VS2 (P42/mnm) by DFT-LDA → average DOS within approximately ±0.4 eV of the Fermi level 0.817 states/eV per atom
ZrCoNiGa (Imm2) by AM05 → average DOS within approximately ±0.4 eV of the Fermi level 0.858 states/eV per atom, largest single-site spin moment (m$_{max}$) 0.000 μB
Ru$_{2}$CoPtNi$_{2}$Al$_{6}$ (I4mm) by r2SCAN meta-GGA → average DOS within approximately ±0.4 eV of the Fermi level 0.308 states/eV per atom, spin polarization ratio near the Fermi energy 11.78 %, highest Γ-point phonon frequency of the simulation cell 385.4 cm^-1, largest single-site spin moment (m$_{max}$) 1.174 μB, enthalpy of mixing ΔH$_{mix}$ from the P4mm end members RuPtNiAl$_{3}$ and RuCoNiAl$_{3}$ -16.81 meV per atom
Zr2Te4SeS (Pm) by SCAN+rVV10 (remark: doubtful: the cells may differ in a second way, such as a distortion that only some of them made, so their differences needn't come from the stated change) → average DOS within approximately ±0.4 eV of the Fermi level 0.194 states/eV per atom